Computed values

At the r2SCAN level, a (100) slab of strontium iridium oxide (Sr2IrO3) (Immm) (slab thickness = 5.5 Å) shows a near-Fermi-level density of states (DOS, window half-width ≈ 0.2 eV) of 0.577 states/eV per atom.